DFT results

1. LaTh$_3$N$_4$ (lanthanum thorium nitride) [No. 65]: the RPA on formation and cohesion (on r²SCAN's orbitals) RPA-calculated E$_{form}$ -1.50 eV/atom
2. ordered Sc$_{0.5}$In$_{0.5}$N [No. 33]: the RPA on formation and cohesion (on r²SCAN's orbitals) (remark: from fcc In) RPA-calculated E$_{form}$ -0.89 eV/atom
3. Pd$_5$Ga$_2$Ge (palladium gallium germanide) [No. 55]: the RPA on formation and cohesion (on r²SCAN's orbitals) RPA-calculated E$_{form}$ -0.60 eV/atom, cohesive energy E$_{coh}$ from ACFDT-RPA 4.00 eV/atom
4. Ni$_5$Zn$_2$Sb (nickel zinc antimonide) [No. 139]: the RPA on formation and cohesion (on r²SCAN's orbitals) RPA-calculated E$_{form}$ -0.19 eV/atom, cohesive energy E$_{coh}$ from ACFDT-RPA 3.47 eV/atom
5. NaPbF$_3$ (sodium lead fluoride) [No. 161]: the RPA on formation and cohesion (on r²SCAN's orbitals) RPA-calculated E$_{form}$ -2.61 eV/atom, cohesive energy E$_{coh}$ from ACFDT-RPA 3.85 eV/atom